First-principles data

LiNbO3-type MgTiO₃ (R3c) by SCAN -> hole mass (harmonic mean over directions) 1.889 m_e
VHI (P6₃/mmc), pressurized to 8 GPa by DFT (LDA) -> net magnetic moment 1.00 μB per atom